Computed values

| Formula | Space group | Case | Functional | Phonon-limited basal-plane resistivity at 300 K [uOhm cm] | Phonon-limited electrical resistivity ρc at 300 K [uOhm cm] | Electron-phonon interaction constant lambda | Electron mean free path (EMFP) at 300 K [nm] |
|---|---|---|---|---|---|---|---|
| tetragonal La2AuO2 | #139 | - | r²SCAN | 17.92 | 1343 | 0.258 | 10.72 |
| hexagonal Mg3Ca | #194 | fixed Mg3Y cell | r²SCAN | 10.95 | 13.55 | 0.272 | 12.21 |
| tetragonal Hf3C2N | #139 | - | r²SCAN | 12.65 | 12.86 | 0.389 | 11.75 |
| ZrHf3N4 | I4/mmm | - | r²SCAN | 15.58 | 18.93 | 0.918 | 4.426 |